[DFT-LDA] Sc3AsTe3 (P21/m), (0 1 0) slab, 7.9 Å slab (remark: doubtful: it includes the strain energy of another functional's geometry): E_surf = 0.8 J/m^2
[PET-OMat-S (machine-learned potential)] Ta2Ru3IrAl2 (P4mm), neutral tantalum vacancy defect (Vac_Ta) (8-fold site), 32-atom supercell, elemental reference states: formation enthalpy = 2.8 eV